hexagonal La2O3 in P-3m1, F on O's site next to Zr on La's site, charge +1, spin 1/2, on the O site with 6 La at a mean 2.73 Å, about C1 symmetry, nucleus: La with 6 O at 2.32 to 2.66 Å and 1 F at 2.76 Å, 4.08 Å from the atom with the most spin
functional: r2SCAN on HSE06 geometries
net spin on the atom (in its Voronoi cell): 0.008 electrons

HfO2 in Pca21, no. 29, silicon–lanthanum complex (SiHf–LaHf), charge 0, spin 1/2, about C1 symmetry, nucleus: La with 8 O at 2.32 to 2.90 Å, part of the defect, 4.54 Å from the atom with the most spin
functional: HSE06
remark: a lower, rearranged state exists; the electron may be partly the host's own
net spin on the atom (in its Voronoi cell): 0.006 electrons
net s spin on the atom (in its PAW sphere): 0.001 electrons
net p spin on the atom (in its PAW sphere): 0.003 electrons
net d spin on the atom (in its PAW sphere): 0.001 electrons
net f spin on the atom (in its PAW sphere): 0.001 electrons

wurtzite ZnO in P63mc, Ag on Zn's site next to Sn on Zn's site, charge +2, spin 1/2, about C1 symmetry, nucleus: Zn with 4 O at 1.94 to 2.00 Å, 3.05 Å from the atom with the most spin
functional: r2SCAN on HSE06 geometries
net spin on the atom (in its Voronoi cell): 0.014 electrons

zircon-type HfO4Si, vacancy–silicon complex (VO–SiHf), charge -1, spin 1/2, about C1 symmetry, nucleus: Si with 3 O at 1.74 to 1.76 Å, part of the defect and with the most spin
functional: DD-PBE0 on HSE06 geometries
net spin on the atom (in its Voronoi cell): 0.628 electrons

HfO4Zr in Pc, no. 7, silicon–lanthanum complex (SiHf–LaZr), polar orthorhombic phase, Hf and Zr in alternate (001) planes, charge 0, spin 1/2, about C1 symmetry, nucleus: Zr with 7 O at 2.03 to 2.41 Å, 2.05 Å from the atom with the most spin
functional: PBEsol on HSE06 geometries
remark: a lower, rearranged state exists
net spin on the atom (in its Voronoi cell): -0.005 electrons

4H-CSi, silicon-site platinum (PtSi), 4H polytype, charge +1, spin 1/2, on the hexagonal site of Si, about Cs symmetry, nucleus: Si with 4 C at 1.87 to 1.88 Å, 3.14 Å from the atom with the most spin, mean of 2 alike
functional: DD-PBE0 on HSE06 geometries
net spin on the atom (in its Voronoi cell): 0.022 electrons

MgO in Fm-3m, F on O's site next to interstitial H, charge +1, spin 1/2, about C3v symmetry, nucleus: F with 1 H at 1.98 Å and 3 Mg at 2.05 Å, part of the defect, 1.98 Å from the atom with the most spin
functional: PBEsol on HSE06 geometries
remark: this charge is never the stable one
net spin on the atom (in its Voronoi cell): 0.054 electrons

monoclinic O2Zr, hafnium–aluminum complex (HfZr–AlZr), charge 0, spin 1/2, about C1 symmetry, nucleus: Hf with 7 O at 2.04 to 2.27 Å, part of the defect, 5.68 Å from the atom with the most spin
functional: HSE06
remark: a lower, rearranged state exists
net spin on the atom (in its Voronoi cell): 0.000 electrons

tetragonal O3SrTi in I4/mcm, no. 140, titanium-site iridium (IrTi), charge +1, spin 1, about C1 symmetry, nucleus: Sr with 12 O at 2.64 to 2.87 Å, 3.4 Å from the atom with the most spin
functional: HSE06
remark: some of the distortion may be the host's own
net spin on the atom (in its Voronoi cell): 0.001 electrons

rutile O2Ti in P42/mnm, no. 136, titanium-site palladium (PdTi), charge -1, spin 1/2, about D2h symmetry, nucleus: Ti with 6 O at 1.88 to 2.01 Å, 2.91 Å from the atom with the most spin, mean of 2 alike
functional: DD-PBE0 on HSE06 geometries
net spin on the atom (in its Voronoi cell): 0.020 electrons

wurtzite AlN in P63mc, Zr on Al's site next to interstitial H, charge -1, spin 1/2, about Cs symmetry, nucleus: Zr with 1 H at 1.85 Å and 5 N at 2.09 to 2.81 Å, part of the defect and with the most spin
functional: r2SCAN on HSE06 geometries
net spin on the atom (in its Voronoi cell): 0.497 electrons

β-N4Si3 in P63/m, no. 176, titanium–silicon complex (TiSi–SiN), charge 0, spin 1/2, on the N site with 3 Si at a mean 1.73 Å, about Cs symmetry, nucleus: Si with 3 N at 1.73 to 1.82 Å and 1 Ti at 2.32 Å, 2.32 Å from the atom with the most spin
functional: r2SCAN on HSE06 geometries
net spin on the atom (in its Voronoi cell): 0.032 electrons